When La8O8TeSSe2 (space group C2/m) is calculated with DFT (PBE) (remark: doubtful: it includes the strain energy of another functional's geometry), the enthalpy of mixing ΔH_mix from the P2/m end members La4O4SSe and La4O4TeSe is 10.23 meV/atom.